Calculated properties

formula  system  functional  remark  result
RP-structured Sr₅Ti₄O₁₃  stress-free, space group Ccce, the ideal Ruddlesden-Popper cell's axes a ≤ b, single domain at 0 K and fixed strain  DFT (LDA)  the same calculation in r2SCAN+rVV10 missed its lab check; functionals disagree on whether it's polar; the soft mode is very sensitive to the pseudopotentials  b-axis large-signal dielectric constant κ for a ±1 MV/cm field swing 150; b-axis polarisation at 1 MV/cm relative to zero field 13.18 μC/cm2; ESD at 1 MV/cm along b 5.15 J/cm³
rutile-type TiO₂ with 1 Hf substituted for Ti per 8 formula units  commensurately strained (110) film on MoO₂, single Cm domain at 0 K, indexed on the ideal rutile cell with a ≤ b, fixed-strain boundary conditions  DFT (LDA)  the same calculation in r2SCAN+rVV10 missed its lab check; for one orientation of the dopants; the cell is polar, so this may be a frozen ferroelectric's response; undoped rutile TiO2 comes out much too soft  relative permittivity normal to the film between −1 and +1 MV/cm 66.0; out-of-plane ΔP at 1 MV/cm 5.76 μC/cm2; capacitive energy density at 1 MV/cm (E ⊥ film plane) 2.84 J/cm³
RP-structured Sr₃Zr₂O₇  (001) film at -2% biaxial strain, space group Cmc21, the ideal Ruddlesden-Popper cell's axes a ≤ b, single domain at 0 K and fixed strain  DFT-PBEsol  not checked against measurements  relative permittivity normal to the film between −1 and +1 MV/cm 20.5; out-of-plane ΔP at 1 MV/cm 1.73 μC/cm2; capacitive energy density at 1 MV/cm (E ⊥ film plane) 0.87 J/cm³
rutile TiO₂ with 2 Ti replaced by Y and 2 interstitial lithium in a supercell of 8 formula units  lowest arrangement found, stress-free, space group Ima2, the ideal rutile cell's axes a ≤ b, single domain at 0 K and fixed strain  r²SCAN+rVV10 with PBEsol's Born charges and ε∞  this method missed its lab check; functionals disagree on how polar it is; the cell is polar, so this may be a frozen ferroelectric's response; undoped rutile TiO2 comes out much too soft  effective dielectric constant along the c axis over a ±1 MV/cm field range 41.8; field-induced polarization at 1 MV/cm along c (stiffer field polarity) 3.40 μC/cm2; energy storage density at 1 MV/cm in the stiffer direction along the c axis 1.67 J/cm³; change in c-axis polarization on applying 1 MV/cm along c with the softer polarity 3.84 μC/cm2; U_stored (E = 1 MV/cm, E ∥ c, softer polarity) 1.98 J/cm³
rutile TiO2 with 1 Hf for Ti in 8 formula units  (101) film clamped to the lattice of RuO2, space group P-1, the ideal rutile cell's axes, single domain at 0 K and fixed strain  r²SCAN+rVV10 with PBEsol's Born charges and ε∞  this method missed its lab check; for one orientation of the dopants; undoped rutile TiO2 comes out much too soft  relative permittivity normal to the film between −1 and +1 MV/cm 245; out-of-plane ΔP at 1 MV/cm 21.57 μC/cm2; capacitive energy density at 1 MV/cm (E ⊥ film plane) 7.61 J/cm³
anatase polymorph of TiO₂ doped substitutionally with 2 Y (for Ti) and interstitially with 2 H per 8 formula units  most stable of the configurations tested, unstressed P1 structure, axes as in ideal anatase with a ≤ b, single-domain constant-strain values at 0 K  DFT (LDA)  the same calculation in r2SCAN+rVV10 missed its lab check; the anatase cell is partly reconstructed  a-axis relative permittivity between −1 and +1 MV/cm 42.0; change in a-axis polarization from 0 to 1 MV/cm for the field polarity with the smaller response 3.62 μC/cm2; stored energy density ∫E dP from 0 to 1 MV/cm along a, in the stiffer sense 1.80 J/cm³; a-axis polarisation induced by a field of 1 MV/cm in the more polarisable sense 3.63 μC/cm2; energy-storage density W at E = 1 MV/cm (E ∥ a, softer sense) 1.81 J/cm³
rutile TiO₂ with 1 Ti replaced by Ba and 2 interstitial hydrogen in a supercell of 16 formula units  most stable configuration found, fully relaxed cell, P1 symmetry, parent rutile axes a ≤ b, monodomain response at 0 K and fixed strain  DFT-PBEsol  the same calculation in r2SCAN+rVV10 missed its lab check; the rutile cell is partly reconstructed; the rutile cell can't hold a distortion that may lower it; the cell is polar, so this may be a frozen ferroelectric's response; undoped rutile TiO2 comes out much too soft  effective dielectric constant along the c axis over a ±1 MV/cm field range 110; field-induced polarization at 1 MV/cm along c (stiffer field polarity) 9.51 μC/cm2; energy storage density at 1 MV/cm in the stiffer direction along the c axis 4.71 J/cm³; change in c-axis polarization on applying 1 MV/cm along c with the softer polarity 9.77 μC/cm2; U_stored (E = 1 MV/cm, E ∥ c, softer polarity) 4.89 J/cm³
Ruddlesden-Popper Sr2TiO4 with 2 Al for Ti and 1 O vacancy in 4 formula units  lowest arrangement found, stress-free, space group Cmmm, the ideal Ruddlesden-Popper cell's axes a ≤ b, single domain at 0 K and fixed strain  DFT-PBEsol  the same calculation in r2SCAN+rVV10 missed its lab check  b-axis large-signal dielectric constant κ for a ±1 MV/cm field swing 46.4; b-axis polarisation at 1 MV/cm relative to zero field 4.02 μC/cm2; ESD at 1 MV/cm along b 1.95 J/cm³
anatase TiO2 with 1 Ba for Ti and 2 F for O in 16 formula units  lowest arrangement found, stress-free, space group P-4m2, the ideal anatase cell's axes a ≤ b, single domain at 0 K and fixed strain  r²SCAN+rVV10 with PBEsol's Born charges and ε∞  this method missed its lab check  b-axis large-signal dielectric constant κ for a ±1 MV/cm field swing 48.7; b-axis polarisation at 1 MV/cm relative to zero field 4.22 μC/cm2; ESD at 1 MV/cm along b 2.10 J/cm³
rutile TiO2  (110) film at +1% biaxial strain, space group Imma, the ideal rutile cell's axes a ≤ b, single domain at 0 K and fixed strain  DFT-PBEsol  the same calculation in r2SCAN+rVV10 missed its lab check; undoped rutile TiO2 comes out much too soft  relative permittivity normal to the film between −1 and +1 MV/cm 175; out-of-plane ΔP at 1 MV/cm 15.39 μC/cm2; capacitive energy density at 1 MV/cm (E ⊥ film plane) 6.82 J/cm³
anatase TiO₂ with magnesium replacing 1 of the titanium atoms and 1 magnesium interstitial in every 8 formula units  most stable of the configurations tested, unstressed P1 structure, axes as in ideal anatase with a ≤ b, single-domain constant-strain values at 0 K  r²SCAN+rVV10 with PBEsol's Born charges and ε∞  this method missed its lab check; the cell is polar, so this may be a frozen ferroelectric's response  a-axis relative permittivity between −1 and +1 MV/cm 44.8; change in a-axis polarization from 0 to 1 MV/cm for the field polarity with the smaller response 3.83 μC/cm2; stored energy density ∫E dP from 0 to 1 MV/cm along a, in the stiffer sense 1.91 J/cm³; a-axis polarisation induced by a field of 1 MV/cm in the more polarisable sense 3.93 μC/cm2; energy-storage density W at E = 1 MV/cm (E ∥ a, softer sense) 1.97 J/cm³
rutile TiO2 with 4 F for O and 1 Ti vacancy in 16 formula units  lowest arrangement found, stress-free, space group P1, the ideal rutile cell's axes a ≤ b, single domain at 0 K and fixed strain  DFT-PBEsol  the same calculation in r2SCAN+rVV10 missed its lab check; seems to include a switch that may be irreversible; the cell is polar, so this may be a frozen ferroelectric's response; undoped rutile TiO2 comes out much too soft  effective dielectric constant along the c axis over a ±1 MV/cm field range 230; field-induced polarization at 1 MV/cm along c (stiffer field polarity) 16.49 μC/cm2; energy storage density at 1 MV/cm in the stiffer direction along the c axis 6.88 J/cm³; change in c-axis polarization on applying 1 MV/cm along c with the softer polarity 24.01 μC/cm2; U_stored (E = 1 MV/cm, E ∥ c, softer polarity) 8.34 J/cm³
TiO₂ in its anatase form  (001) film strained 50% of the way to the lattice of SrRuO3, space group I41/amd, the ideal anatase cell's axes a ≤ b, single domain at 0 K and fixed strain  r²SCAN+rVV10 with PBEsol's Born charges and ε∞  this method missed its lab check  relative permittivity normal to the film between −1 and +1 MV/cm 26.8; out-of-plane ΔP at 1 MV/cm 2.29 μC/cm2; capacitive energy density at 1 MV/cm (E ⊥ film plane) 1.15 J/cm³
anatase TiO2 with 1 Ga for Ti and 1 P for Ti in 8 formula units  lowest arrangement found, stress-free, space group P1, the ideal anatase cell's axes a ≤ b, single domain at 0 K and fixed strain  DFT (LDA)  the same calculation in r2SCAN+rVV10 missed its lab check  b-axis large-signal dielectric constant κ for a ±1 MV/cm field swing 31.4; change in b-axis polarization from 0 to 1 MV/cm, for the stiffer sign of the field 2.68 μC/cm2; b-axis energy storage density (ESD) at 1 MV/cm in the stiffer sense 1.33 J/cm³; field-induced polarization at 1 MV/cm along b in the softer sense 2.71 μC/cm2; ESD at 1 MV/cm along b (softer bias polarity) 1.35 J/cm³
rutile TiO₂ supercell (8 formula units) with 2 In and 1 W substituting for Ti atoms  lowest-energy ordering found, stress-free Imm2 structure, ideal rutile setting with a ≤ b, clamped single-domain response at 0 K  r²SCAN+rVV10 with PBEsol's Born charges and ε∞  this method missed its lab check; the cell is polar, so this may be a frozen ferroelectric's response; undoped rutile TiO2 comes out much too soft  b-axis large-signal dielectric constant κ for a ±1 MV/cm field swing 81.6; change in b-axis polarization from 0 to 1 MV/cm, for the stiffer sign of the field 7.12 μC/cm2; b-axis energy storage density (ESD) at 1 MV/cm in the stiffer sense 3.16 J/cm³; field-induced polarization at 1 MV/cm along b in the softer sense 7.16 μC/cm2; ESD at 1 MV/cm along b (softer bias polarity) 3.19 J/cm³
perovskite phase of PbSnO₃  single-domain R3c phase at 0 K, strain fixed at the stress-free geometry, pseudocubic a ≤ b ≤ c  DFT (LDA)  not checked against measurements; the cell is polar, so this may be a frozen ferroelectric's response  effective dielectric constant along the c axis over a ±1 MV/cm field range 51.5; field-induced polarization at 1 MV/cm along c (stiffer field polarity) 4.05 μC/cm2; energy storage density at 1 MV/cm in the stiffer direction along the c axis 1.93 J/cm³; change in c-axis polarization on applying 1 MV/cm along c with the softer polarity 4.89 μC/cm2; U_stored (E = 1 MV/cm, E ∥ c, softer polarity) 2.52 J/cm³
perovskite SrSnO3  stress-free, space group Pnma, pseudocubic axes a ≤ b ≤ c, single domain at 0 K and fixed strain  DFT (LDA)  not checked against measurements  a-axis relative permittivity between −1 and +1 MV/cm 16.7; Pa(1 MV/cm) − Pa(0) 1.39 μC/cm2; energy stored per unit volume at 1 MV/cm in the a direction 0.69 J/cm³
rutile TiO₂ with 1 Ti replaced by Y and 1 interstitial lithium in a supercell of 8 formula units  most stable configuration found, fully relaxed cell, P1 symmetry, parent rutile axes a ≤ b, monodomain response at 0 K and fixed strain  DFT-PBEsol  the same calculation in r2SCAN+rVV10 missed its lab check; the cell is polar, so this may be a frozen ferroelectric's response; undoped rutile TiO2 comes out much too soft  effective dielectric constant along the c axis over a ±1 MV/cm field range 73.6; field-induced polarization at 1 MV/cm along c (stiffer field polarity) 5.98 μC/cm2; energy storage density at 1 MV/cm in the stiffer direction along the c axis 2.90 J/cm³; change in c-axis polarization on applying 1 MV/cm along c with the softer polarity 6.87 μC/cm2; U_stored (E = 1 MV/cm, E ∥ c, softer polarity) 3.51 J/cm³
perovskite CaTiO₃:N,F (1 N_O + 1 F_O per 8 f.u.)  0 K clamped monodomain response, lowest-energy atomic arrangement found, zero-stress geometry in P1, axes apc ≤ bpc ≤ cpc  DFT (LDA)  the same calculation in r2SCAN+rVV10 missed its lab check; functionals disagree on how polar it is; r2SCAN+rVV10 overestimates undoped CaTiO3's permittivity  b-axis large-signal dielectric constant κ for a ±1 MV/cm field swing 104; change in b-axis polarization from 0 to 1 MV/cm, for the stiffer sign of the field 8.98 μC/cm2; b-axis energy storage density (ESD) at 1 MV/cm in the stiffer sense 4.23 J/cm³; field-induced polarization at 1 MV/cm along b in the softer sense 9.24 μC/cm2; ESD at 1 MV/cm along b (softer bias polarity) 4.39 J/cm³
anatase TiO2 with 1 Al for Ti and 1 interstitial Li in 8 formula units  lowest arrangement found, stress-free, space group P222, the ideal anatase cell's axes a ≤ b, single domain at 0 K and fixed strain  r²SCAN+rVV10 with PBEsol's Born charges and ε∞  this method missed its lab check  b-axis large-signal dielectric constant κ for a ±1 MV/cm field swing 55.4; b-axis polarisation at 1 MV/cm relative to zero field 4.82 μC/cm2; ESD at 1 MV/cm along b 2.40 J/cm³
perovskite phase of BaCeO₃  fully relaxed Pnma, axes apc ≤ bpc ≤ cpc, single-domain response at 0 K and constant strain  DFT (LDA)  not checked against measurements  a-axis relative permittivity between −1 and +1 MV/cm 26.2; Pa(1 MV/cm) − Pa(0) 2.23 μC/cm2; energy stored per unit volume at 1 MV/cm in the a direction 1.12 J/cm³
perovskite SrTiO₃:Nb,N (1 Nb_Ti + 1 N_O per 4 f.u.)  0 K clamped monodomain response, lowest-energy atomic arrangement found, zero-stress geometry in P4, axes apc ≤ bpc ≤ cpc  DFT (LDA)  the same calculation in r2SCAN+rVV10 missed its lab check; functionals disagree on whether it's polar; the cell is polar, so this may be a frozen ferroelectric's response; omits the quantum motion that keeps real SrTiO3 non-polar  a-axis relative permittivity between −1 and +1 MV/cm 158; Pa(1 MV/cm) − Pa(0) 13.87 μC/cm2; energy stored per unit volume at 1 MV/cm in the a direction 5.62 J/cm³
anatase TiO₂:Sc,W (2 Sc and 1 W at Ti sites, 16-formula-unit cell)  lowest-energy configuration found, relaxed to zero stress, space group P-4m2, parent anatase axes with a ≤ b, single domain at 0 K and constant strain  r²SCAN+rVV10 with PBEsol's Born charges and ε∞  this method missed its lab check; functionals give different space groups  b-axis large-signal dielectric constant κ for a ±1 MV/cm field swing 69.1; b-axis polarisation at 1 MV/cm relative to zero field 6.03 μC/cm2; ESD at 1 MV/cm along b 2.54 J/cm³
oxygen-deficient Bi-doped rutile TiO₂ (2 Ti-site Bi and 1 O vacancy in 12 f.u.)  lowest arrangement found, stress-free, space group Pm, the ideal rutile cell's axes a ≤ b, single domain at 0 K and fixed strain  DFT-PBEsol  the same calculation in r2SCAN+rVV10 missed its lab check; the rutile cell is partly reconstructed; the rutile cell can't hold a distortion that may lower it; functionals disagree on whether it's polar; the cell is polar, so this may be a frozen ferroelectric's response; undoped rutile TiO2 comes out much too soft  b-axis large-signal dielectric constant κ for a ±1 MV/cm field swing 47.4; change in b-axis polarization from 0 to 1 MV/cm, for the stiffer sign of the field 4.09 μC/cm2; b-axis energy storage density (ESD) at 1 MV/cm in the stiffer sense 2.03 J/cm³; field-induced polarization at 1 MV/cm along b in the softer sense 4.13 μC/cm2; ESD at 1 MV/cm along b (softer bias polarity) 2.06 J/cm³
a (001) superlattice of anatase TiO2 and GeO2  3 and 1 cation planes in turn, stress-free, space group P-4m2, the ideal anatase cell's axes a ≤ b, single domain at 0 K and fixed strain  r²SCAN+rVV10 with PBEsol's Born charges and ε∞  this method missed its lab check  relative permittivity perpendicular to the layers, evaluated between ±1 MV/cm 17.7; field-induced out-of-plane polarization at 1 MV/cm 1.48 μC/cm2; energy storage density (ESD) for a cross-plane field of 1 MV/cm 0.75 J/cm³
periodic stack of TiO₂ and HfO₂ (101) layers sharing one rutile lattice  layers alternately 2 and 1 cation planes thick, stress-free, space group P21/c, axes in the ideal rutile setting, mechanically clamped single-domain response at 0 K  r²SCAN+rVV10 with PBEsol's Born charges and ε∞  this method missed its lab check; the rutile cell can't hold a distortion that may lower it; undoped rutile TiO2 comes out much too soft  relative permittivity perpendicular to the layers, evaluated between ±1 MV/cm 77.1; field-induced out-of-plane polarization at 1 MV/cm 6.74 μC/cm2; energy storage density (ESD) for a cross-plane field of 1 MV/cm 3.37 J/cm³
a (001) superlattice of rutile TiO2 and HfO2  5 and 1 cation planes in turn, stress-free, space group C2/m, the ideal rutile cell's axes a ≤ b, single domain at 0 K and fixed strain  r²SCAN+rVV10 with PBEsol's Born charges and ε∞  this method missed its lab check; the rutile cell can't hold a distortion that may lower it; undoped rutile TiO2 comes out much too soft  relative permittivity perpendicular to the layers, evaluated between ±1 MV/cm 251; field-induced out-of-plane polarization at 1 MV/cm 22.09 μC/cm2; energy storage density (ESD) for a cross-plane field of 1 MV/cm 8.53 J/cm³
periodic stack of TiO₂ and ZrO₂ (110) layers sharing one rutile lattice  cation planes per layer: 2/2, stress-free, SG P-1, axes: ideal rutile with a ≤ b, single domain, const. strain, T = 0 K  r²SCAN+rVV10 with PBEsol's Born charges and ε∞  this method missed its lab check; undoped rutile TiO2 comes out much too soft  relative permittivity perpendicular to the layers, evaluated between ±1 MV/cm 50.5; field-induced out-of-plane polarization at 1 MV/cm 4.38 μC/cm2; energy storage density (ESD) for a cross-plane field of 1 MV/cm 2.17 J/cm³
anatase TiO2 with 4 Te for Ti in 8 formula units  one quasi-random cell, stress-free, space group P1, the ideal anatase cell's axes a ≤ b, single domain at 0 K and fixed strain  DFT (LDA)  the same calculation in r2SCAN+rVV10 missed its lab check; the anatase cell is partly reconstructed; functionals give different forms of the anatase cell; the cell is polar, so this may be a frozen ferroelectric's response  effective dielectric constant along the c axis over a ±1 MV/cm field range 37.0; field-induced polarization at 1 MV/cm along c (stiffer field polarity) 3.10 μC/cm2; energy storage density at 1 MV/cm in the stiffer direction along the c axis 1.55 J/cm³; change in c-axis polarization on applying 1 MV/cm along c with the softer polarity 3.26 μC/cm2; U_stored (E = 1 MV/cm, E ∥ c, softer polarity) 1.65 J/cm³
rutile TiO2 with 2 Y for Ti and 1 O vacancy in 8 formula units  lowest arrangement found, (110) film clamped to the lattice of RuO2, space group Cm, the ideal rutile cell's axes a ≤ b, single domain at 0 K and fixed strain  DFT-PBEsol  the same calculation in r2SCAN+rVV10 missed its lab check; the rutile cell is partly reconstructed; for one orientation of the dopants; the cell is polar, so this may be a frozen ferroelectric's response; undoped rutile TiO2 comes out much too soft  relative permittivity normal to the film between −1 and +1 MV/cm 12.8; through-thickness polarization induced by a 1 MV/cm field (polarity with the weaker response) 1.04 μC/cm2; dielectric energy storage density under 1 MV/cm perpendicular to the film for the stiffer field sign 0.52 J/cm³
anatase TiO₂:Lu,Ta (1 Lu and 1 Ta at Ti sites, 8-formula-unit cell)  most stable of the configurations tested, unstressed P2 structure, axes as in ideal anatase with a ≤ b, single-domain constant-strain values at 0 K  DFT-PBEsol  the same calculation in r2SCAN+rVV10 missed its lab check; functionals disagree on whether it's polar; seems to include a switch that may be irreversible; the cell is polar, so this may be a frozen ferroelectric's response  b-axis large-signal dielectric constant κ for a ±1 MV/cm field swing 113; change in b-axis polarization from 0 to 1 MV/cm, for the stiffer sign of the field 5.53 μC/cm2; b-axis energy storage density (ESD) at 1 MV/cm in the stiffer sense 2.72 J/cm³; field-induced polarization at 1 MV/cm along b in the softer sense 14.30 μC/cm2; ESD at 1 MV/cm along b (softer bias polarity) 2.96 J/cm³
perovskite SrTiO₃ supercell of 4 formula units with 1 Ti replaced by Al and 1 H added interstitially  0 K clamped monodomain response, lowest-energy atomic arrangement found, zero-stress geometry in P1, axes apc ≤ bpc ≤ cpc  DFT-PBEsol  the same calculation in r2SCAN+rVV10 missed its lab check; seems to include a switch that may be irreversible; the cell is polar, so this may be a frozen ferroelectric's response; omits the quantum motion that keeps real SrTiO3 non-polar  b-axis large-signal dielectric constant κ for a ±1 MV/cm field swing 139; change in b-axis polarization from 0 to 1 MV/cm, for the stiffer sign of the field 7.05 μC/cm2; b-axis energy storage density (ESD) at 1 MV/cm in the stiffer sense 2.92 J/cm³; field-induced polarization at 1 MV/cm along b in the softer sense 17.40 μC/cm2; ESD at 1 MV/cm along b (softer bias polarity) 3.66 J/cm³